PET-OMat-S (machine-learned potential) gives Mn3Rh (space group Pm-3m) a lowest optical-branch frequency at the BZ center (negative for an imaginary mode) of 178.6 cm-1.